amorphous In-Ga-Zn oxide (In:Ga:Zn = 4:2:3), In atom (neighbours O at 2.04, 2.08, 2.10, 2.11 and 2.25 Å; nearest metal Zn at 3.11 Å; 5.04 Å from the defect) at an O vacancy (charge +1; the missing O was bonded to 1 In, 1 Ga and 1 Zn; nearest metals Ga at 1.9 Å, Zn at 2.4 Å, In at 2.5 Å, Zn at 2.9 Å and In at 3.5 Å)
functional: LAK on r²SCAN geometries
remark: a learned potential made the glass; it may ionize in a larger cell; this form is never the stable one in HSE06
s-projected atomic spin population (PAW sphere): 0.004 electrons
spin-up minus spin-down p occupancy of the atom's PAW sphere: 0.002 electrons
d-orbital spin population in the atom's PAW sphere: 0.001 electrons

amorphous ternary oxide containing gallium and zinc in a mole ratio of 1 to 5, Zn atom (neighbours O at 1.87, 1.95, 1.96 and 2.01 Å; nearest metal Zn at 2.88 Å; 2.41 Å from the defect) at an O vacancy (charge +1; the missing O was bonded to 4 Zn; nearest metals Zn at 1.8 Å, Zn at 1.9 Å, Zn at 2.4 Å, Zn at 3.0 Å and Zn at 3.1 Å)
functional: LAK on r²SCAN geometries
remark: a learned potential made the glass; this form is never the stable one in HSE06
s-projected atomic spin population (PAW sphere): -0.002 electrons
spin-up minus spin-down p occupancy of the atom's PAW sphere: -0.002 electrons
d-orbital spin population in the atom's PAW sphere: 0.005 electrons

amorphous In-Ga-Zn oxide (In:Ga:Zn = 3:2:1), Zn atom (neighbours O at 2.03, 2.04, 2.11, 2.20 and 2.35 Å; H at 1.77 Å; nearest metal Zn at 2.84 Å; 1.77 Å from the defect) at an O vacancy holding one H (charge 0; as H on metal; the missing O was bonded to 1 In, 2 Ga and 1 Zn; nearest metals In at 1.8 Å, Ga at 2.0 Å, Zn at 2.2 Å, Ga at 2.5 Å and Ga at 3.5 Å)
functional: r2SCAN
remark: a learned potential made the glass; it may ionize in a larger cell; this form is never the stable one in HSE06
s-projected atomic spin population (PAW sphere): 0.019 electrons
spin-up minus spin-down p occupancy of the atom's PAW sphere: 0.024 electrons
d-orbital spin population in the atom's PAW sphere: 0.018 electrons

melt-quenched amorphous InGaZnO4 (quench rate 270 K/ps), O atom (neighbours Ga at 1.92 Å (which has 6 O), In at 2.05 Å (5 O), Zn at 2.10 Å (5 O), In at 2.34 Å (5 O); 3.54 Å from the defect) at an O vacancy (charge +1; the missing O was bonded to 3 In and 1 Ga; nearest metals In at 2.1 Å, In at 2.3 Å, Ga at 2.7 Å, In at 2.8 Å and In at 3.6 Å)
functional: r2SCAN
remark: a learned potential made the glass; it may ionize in a larger cell; this form is never the stable one in HSE06
s-projected atomic spin population (PAW sphere): 0.005 electrons
spin-up minus spin-down p occupancy of the atom's PAW sphere: 0.039 electrons

amorphous form of Ga2O3, Ga atom (neighbours O at 1.82, 1.87 and 1.90 Å; nearest metal Ga at 2.99 Å; 2.2 Å from the defect) with the most spin in its sphere at interstitial H (charge 0; as a hydroxyl; nearest metals Ga at 2.2 Å, Ga at 2.6 Å, Ga at 2.7 Å, Ga at 2.7 Å and Ga at 2.7 Å)
functional: LAK on r²SCAN geometries
remark: a learned potential made the glass; this form is never the stable one in HSE06
s-projected atomic spin population (PAW sphere): 0.170 electrons
spin-up minus spin-down p occupancy of the atom's PAW sphere: 0.142 electrons
d-orbital spin population in the atom's PAW sphere: 0.000 electrons

amorphous InGaZnO_x (In/Ga/Zn molar ratio 1/3/6), Ga atom (neighbours O at 1.83, 1.84 and 1.88 Å; nearest metal Zn at 2.92 Å; 1.84 Å from the defect) with the most spin in its sphere at an O vacancy (charge +1; the missing O was bonded to 1 In, 1 Ga and 2 Zn; nearest metals Ga at 1.8 Å, In at 2.0 Å, Zn at 2.1 Å, Zn at 2.1 Å and Zn at 3.5 Å)
functional: r2SCAN
remark: a learned potential made the glass; this form is never the stable one in HSE06
s-projected atomic spin population (PAW sphere): 0.094 electrons
spin-up minus spin-down p occupancy of the atom's PAW sphere: 0.094 electrons
d-orbital spin population in the atom's PAW sphere: 0.009 electrons

amorphous ternary oxide containing indium and gallium in a mole ratio of 2 to 1, Ga atom (neighbours O at 1.82, 1.84, 1.85 and 1.88 Å; nearest metal In at 3.05 Å; 4.75 Å from the defect) at an O vacancy (charge +1; the missing O was bonded to 2 In and 2 Ga; nearest metals Ga at 1.8 Å, In at 2.5 Å, Ga at 2.6 Å, In at 2.8 Å and Ga at 3.4 Å)
functional: r2SCAN
remark: a learned potential made the glass; it may ionize in a larger cell; this form is never the stable one in HSE06
s-projected atomic spin population (PAW sphere): 0.006 electrons
spin-up minus spin-down p occupancy of the atom's PAW sphere: 0.005 electrons
d-orbital spin population in the atom's PAW sphere: 0.000 electrons

amorphous InGaZnO_x (In/Ga/Zn molar ratio 2/3/1), Ga atom (neighbours O at 1.88, 1.89 and 1.90 Å; nearest metal Ga at 3.02 Å; 2.08 Å from the defect) with the most spin in its sphere at an O vacancy holding two H (charge +1; as H2; the missing O was bonded to 1 In, 2 Ga and 1 Zn; nearest metals Ga at 2.1 Å, Ga at 2.3 Å, In at 2.4 Å, Zn at 2.8 Å and Ga at 3.4 Å)
functional: r2SCAN
remark: a learned potential made the glass; this form is never the stable one in HSE06
s-projected atomic spin population (PAW sphere): 0.124 electrons
spin-up minus spin-down p occupancy of the atom's PAW sphere: 0.107 electrons
d-orbital spin population in the atom's PAW sphere: 0.004 electrons

amorphous In-Zn oxide (In:Zn = 1:1), O atom (neighbours Zn at 1.93 Å (which has 4 O), In at 2.06 Å (3 O), In at 2.17 Å (5 O); 3.54 Å from the defect) at an O vacancy (charge +1; the missing O was bonded to 3 In; nearest metals In at 1.9 Å, In at 2.1 Å, In at 2.7 Å, Zn at 3.0 Å and Zn at 3.3 Å)
functional: HSE06 on r²SCAN geometries
remark: a learned potential made the glass; this form is never the stable one in HSE06
s-projected atomic spin population (PAW sphere): 0.003 electrons
spin-up minus spin-down p occupancy of the atom's PAW sphere: 0.071 electrons

amorphous In-Ga-Zn oxide (In:Ga:Zn = 1:1:2), O atom (neighbours Ga at 1.94 Å (which has 4 O), Zn at 1.94 Å (4 O), Zn at 2.03 Å (4 O); 2.32 Å from the defect) at interstitial H (charge 0; as H on metal; nearest metals Zn at 1.8 Å, Zn at 1.8 Å, Ga at 2.5 Å, Zn at 2.9 Å and Zn at 3.0 Å)
functional: HSE06 on r²SCAN geometries
remark: a learned potential made the glass; the structure isn't a minimum in HSE06; this form is never the stable one in HSE06
s-projected atomic spin population (PAW sphere): 0.005 electrons
spin-up minus spin-down p occupancy of the atom's PAW sphere: 0.152 electrons

amorphous ternary oxide containing indium and gallium in a mole ratio of 1 to 5, Ga atom (neighbours O at 1.80, 1.83, 1.89 and 1.93 Å; nearest metal Ga at 3.06 Å; 4.47 Å from the defect) at interstitial H (charge 0; as H on metal; nearest metals Ga at 2.2 Å, In at 2.8 Å, Ga at 2.8 Å, Ga at 3.0 Å and Ga at 3.1 Å)
functional: HSE06 on r²SCAN geometries
remark: a learned potential made the glass; the structure isn't a minimum in HSE06; this form is never the stable one in HSE06
s-projected atomic spin population (PAW sphere): 0.001 electrons
spin-up minus spin-down p occupancy of the atom's PAW sphere: 0.003 electrons
d-orbital spin population in the atom's PAW sphere: 0.001 electrons

amorphous Ga-Zn oxide (Ga:Zn = 2:1), Ga atom (neighbours O at 1.86, 1.88, 1.93 and 1.97 Å; nearest metal Ga at 2.77 Å; 2.04 Å from the defect) at an O vacancy (charge +1; the missing O was bonded to 2 Ga and 2 Zn; nearest metals Ga at 1.8 Å, Ga at 2.0 Å, Zn at 2.5 Å, Zn at 2.5 Å and Zn at 2.8 Å)
functional: HSE06 on r²SCAN geometries
remark: a learned potential made the glass; this form is never the stable one in HSE06
s-projected atomic spin population (PAW sphere): 0.036 electrons
spin-up minus spin-down p occupancy of the atom's PAW sphere: 0.038 electrons
d-orbital spin population in the atom's PAW sphere: 0.013 electrons

amorphous InGaZnO_x (In/Ga/Zn molar ratio 2/1/2), H atom (neighbours Zn at 1.86 Å (which has 3 O), In at 1.93 Å (5 O), In at 2.23 Å (5 O); nearest O at 2.35 and 2.56 Å) at an O vacancy holding one H (charge 0; as H on metal; the missing O was bonded to 2 In and 2 Zn; nearest metals Zn at 1.9 Å, In at 2.1 Å, In at 2.3 Å, Zn at 2.4 Å and Ga at 2.7 Å)
functional: LAK on r²SCAN geometries
remark: a learned potential made the glass; it may ionize in a larger cell; this form is never the stable one in HSE06
s-projected atomic spin population (PAW sphere): -0.001 electrons

amorphous ternary oxide containing indium and gallium in a mole ratio of 1 to 1, In atom (neighbours O at 2.14, 2.17, 2.18, 2.24, 2.27 and 2.37 Å; nearest metal Ga at 2.99 Å; 3.95 Å from the defect) at an O vacancy (charge +1; the missing O was bonded to 2 In and 1 Ga; nearest metals In at 2.1 Å, In at 2.3 Å, Ga at 3.3 Å, In at 3.4 Å and In at 3.6 Å)
functional: r2SCAN
remark: a learned potential made the glass; it may ionize in a larger cell; this form is never the stable one in HSE06
s-projected atomic spin population (PAW sphere): 0.004 electrons
spin-up minus spin-down p occupancy of the atom's PAW sphere: 0.000 electrons
d-orbital spin population in the atom's PAW sphere: 0.000 electrons

amorphous ternary oxide containing gallium and zinc in a mole ratio of 5 to 1, O atom (neighbours Ga at 1.86 Å (which has 5 O), Ga at 1.89 Å (3 O), Zn at 1.90 Å (4 O); 3.34 Å from the defect) at an O vacancy holding one H (charge 0; as H on metal; the missing O was bonded to 3 Ga; nearest metals Ga at 1.7 Å, Ga at 2.2 Å, Ga at 2.4 Å, Ga at 3.1 Å and Zn at 3.5 Å)
functional: r2SCAN
remark: a learned potential made the glass; this form is never the stable one in HSE06
s-projected atomic spin population (PAW sphere): 0.008 electrons
spin-up minus spin-down p occupancy of the atom's PAW sphere: 0.073 electrons

amorphous InGaZnO_x (In/Ga/Zn molar ratio 1/2/1), In atom (neighbours O at 2.00, 2.10, 2.16, 2.17 and 2.27 Å; nearest metal Zn at 3.10 Å; 4.78 Å from the defect) at an O vacancy holding one H (charge 0; as H on metal; the missing O was bonded to 1 In and 2 Ga; nearest metals Ga at 1.9 Å, Ga at 1.9 Å, Zn at 3.0 Å, Ga at 3.1 Å and Ga at 3.2 Å)
functional: r2SCAN
remark: a learned potential made the glass; this form is never the stable one in HSE06
s-projected atomic spin population (PAW sphere): 0.010 electrons
spin-up minus spin-down p occupancy of the atom's PAW sphere: 0.006 electrons
d-orbital spin population in the atom's PAW sphere: 0.001 electrons

amorphous InGaZnO_x (In/Ga/Zn molar ratio 5/1/6), Zn atom (neighbours O at 1.90, 1.92 and 1.92 Å; nearest metal In at 2.73 Å; 1.96 Å from the defect) at an O vacancy (charge +1; the missing O was bonded to 2 In and 2 Zn; nearest metals Zn at 2.0 Å, In at 2.0 Å, In at 2.1 Å, Zn at 2.2 Å and Zn at 3.1 Å)
functional: LAK on r²SCAN geometries
remark: a learned potential made the glass; it may ionize in a larger cell; this form is never the stable one in HSE06
s-projected atomic spin population (PAW sphere): 0.038 electrons
spin-up minus spin-down p occupancy of the atom's PAW sphere: 0.053 electrons
d-orbital spin population in the atom's PAW sphere: 0.008 electrons

amorphous InGaZnO_x (In/Ga/Zn molar ratio 1/3/2), O atom (neighbours Ga at 1.83 Å (which has 4 O), Zn at 1.96 Å (5 O), In at 2.04 Å (4 O); 2.84 Å from the defect) at an O vacancy (charge +1; the missing O was bonded to 2 In, 1 Ga and 1 Zn; nearest metals In at 2.0 Å, In at 2.0 Å, Ga at 2.2 Å, Zn at 2.5 Å and Zn at 3.6 Å)
functional: r2SCAN
remark: a learned potential made the glass; this form is never the stable one in HSE06
s-projected atomic spin population (PAW sphere): 0.006 electrons
spin-up minus spin-down p occupancy of the atom's PAW sphere: 0.056 electrons

amorphous ternary oxide containing gallium and zinc in a mole ratio of 1 to 1, Zn atom (neighbours O at 1.89, 1.93, 1.97 and 2.03 Å; nearest metal Zn at 2.96 Å; 5.11 Å from the defect) at an O vacancy holding one H (charge 0; as H on metal; the missing O was bonded to 2 Ga and 1 Zn; nearest metals Ga at 1.9 Å, Ga at 1.9 Å, Zn at 2.0 Å, Ga at 3.6 Å and Ga at 3.6 Å)
functional: r2SCAN
remark: a learned potential made the glass; it may ionize in a larger cell; this form is never the stable one in HSE06
s-projected atomic spin population (PAW sphere): 0.004 electrons
spin-up minus spin-down p occupancy of the atom's PAW sphere: 0.004 electrons
d-orbital spin population in the atom's PAW sphere: 0.004 electrons

amorphous In-Zn oxide (In:Zn = 1:3), In atom (neighbours O at 2.05, 2.07, 2.12, 2.28 and 2.29 Å; nearest metal Zn at 3.07 Å; 4.7 Å from the defect) at an O vacancy (charge +1; the missing O was bonded to 4 Zn; nearest metals Zn at 1.7 Å, Zn at 2.0 Å, Zn at 2.4 Å, Zn at 2.5 Å and Zn at 3.4 Å)
functional: LAK on r²SCAN geometries
remark: a learned potential made the glass; this form is never the stable one in HSE06
s-projected atomic spin population (PAW sphere): 0.004 electrons
spin-up minus spin-down p occupancy of the atom's PAW sphere: 0.004 electrons
d-orbital spin population in the atom's PAW sphere: 0.001 electrons

amorphous In-Zn oxide (In:Zn = 1:2), In atom (neighbours O at 2.07, 2.09, 2.18, 2.21 and 2.28 Å; nearest metal Zn at 3.08 Å; 5.03 Å from the defect) at an O vacancy (charge +1; the missing O was bonded to 3 In and 2 Zn; nearest metals Zn at 1.8 Å, In at 2.2 Å, In at 2.4 Å, Zn at 2.5 Å and In at 2.7 Å)
functional: r2SCAN
remark: a learned potential made the glass; it may ionize in a larger cell; this form is never the stable one in HSE06
s-projected atomic spin population (PAW sphere): 0.001 electrons
spin-up minus spin-down p occupancy of the atom's PAW sphere: 0.000 electrons
d-orbital spin population in the atom's PAW sphere: 0.000 electrons

amorphous InGaZnO_x (In/Ga/Zn molar ratio 1/4/1), Ga atom (neighbours O at 1.86, 1.86, 1.86 and 2.02 Å; nearest metal Zn at 2.75 Å; 1.96 Å from the defect) at an O vacancy (charge +1; the missing O was bonded to 3 Ga and 1 Zn; nearest metals Ga at 1.7 Å, Ga at 2.0 Å, Ga at 2.4 Å, Zn at 2.6 Å and Ga at 3.6 Å)
functional: r2SCAN
remark: a learned potential made the glass; this form is never the stable one in HSE06
s-projected atomic spin population (PAW sphere): 0.016 electrons
spin-up minus spin-down p occupancy of the atom's PAW sphere: 0.024 electrons
d-orbital spin population in the atom's PAW sphere: 0.011 electrons

amorphous InGaZnO_x (In/Ga/Zn molar ratio 3/1/1), In atom (neighbours O at 2.07, 2.07, 2.11, 2.16 and 2.23 Å; nearest metal In at 3.21 Å; 4.39 Å from the defect) at an O vacancy holding one H (charge 0; as H on metal; the missing O was bonded to 3 In and 1 Ga; nearest metals Ga at 1.6 Å, In at 2.3 Å, In at 2.5 Å, In at 3.6 Å and Ga at 3.8 Å)
functional: LAK on r²SCAN geometries
remark: a learned potential made the glass; it may ionize in a larger cell; this form is never the stable one in HSE06
s-projected atomic spin population (PAW sphere): 0.004 electrons
spin-up minus spin-down p occupancy of the atom's PAW sphere: 0.001 electrons
d-orbital spin population in the atom's PAW sphere: 0.001 electrons

amorphous InGaZnO_x (In/Ga/Zn molar ratio 3/1/2), In atom (neighbours O at 2.07, 2.14, 2.28 and 2.29 Å; nearest metal In at 2.98 Å; 1.96 Å from the defect) with the most spin in its sphere at an O vacancy (charge +1; the missing O was bonded to 3 In and 1 Ga; nearest metals In at 2.0 Å, In at 2.2 Å, In at 2.3 Å, Ga at 2.9 Å and Zn at 3.2 Å)
functional: LAK on r²SCAN geometries
remark: a learned potential made the glass; this form is never the stable one in HSE06
s-projected atomic spin population (PAW sphere): 0.089 electrons
spin-up minus spin-down p occupancy of the atom's PAW sphere: 0.072 electrons
d-orbital spin population in the atom's PAW sphere: 0.002 electrons

amorphous ternary oxide containing gallium and zinc in a mole ratio of 1 to 2, Zn atom (neighbours O at 1.93, 1.95, 2.01 and 2.10 Å; nearest metal Zn at 2.76 Å; 5.08 Å from the defect) at an O vacancy (charge +1; the missing O was bonded to 1 Ga and 3 Zn; nearest metals Ga at 1.9 Å, Zn at 2.2 Å, Zn at 2.3 Å, Zn at 2.5 Å and Zn at 3.5 Å)
functional: r2SCAN
remark: a learned potential made the glass; it may ionize in a larger cell; this form is never the stable one in HSE06
s-projected atomic spin population (PAW sphere): 0.006 electrons
spin-up minus spin-down p occupancy of the atom's PAW sphere: 0.004 electrons
d-orbital spin population in the atom's PAW sphere: 0.002 electrons

amorphous InGaZnO_x (In/Ga/Zn molar ratio 4/1/1), In atom (neighbours O at 2.10, 2.12 and 2.17 Å; nearest metal Zn at 2.98 Å; 1.53 Å from the defect) with the most spin in its sphere at an O vacancy (charge +1; the missing O was bonded to 2 In and 1 Ga; nearest metals In at 1.5 Å, Ga at 2.6 Å, In at 2.7 Å, Zn at 3.2 Å and In at 4.7 Å)
functional: r2SCAN
remark: a learned potential made the glass; this form is never the stable one in HSE06
s-projected atomic spin population (PAW sphere): 0.198 electrons
spin-up minus spin-down p occupancy of the atom's PAW sphere: 0.108 electrons
d-orbital spin population in the atom's PAW sphere: -0.006 electrons